The (011) facet of Al₆F₁₉ in P1, No. 1 was studied in r²SCAN (remark: may be polar), where its γ_surf equals 0.87 J m⁻².

Within r²SCAN+rVV10, the (10-12) surface of SnTe in P63/mmc is found to have a γ_surf of 0.36 J m⁻².

Within r²SCAN, the (112̄0) facet of Sc₂Fe₃Co in R3̄m, No. 166 is found to have a γ_surf of 2.24 J m⁻².

The (100) surface of Cu24Al7Sn in Imm2 was studied in r²SCAN, where its γ_surf equals 1.43 J m⁻².